Computed values

1. Au<sub>2</sub>Pt (C2/m), under uniaxial strain of +1.2% in the [100] direction: HSE06 calculated band-gap energy 0.00 eV
2. tellurium (Pm-3m), at 3 GPa: HSE06 calculated band-gap energy 0.00 eV; vs experiment: Te (P3121) at ambient pressure: band gap = 0.34 eV (300 K)